formula  space group  method  remark  electronic DOS in a window of about ±0.4 eV centered on the Fermi energy [states/eV per atom]
Ba2Zr2Pt3O8  I4/mmm  DFT-PBE  doubtful  0.495